- LaSbBr6 (P3, #143): r²SCAN atomic volume 34.6 Å³/atom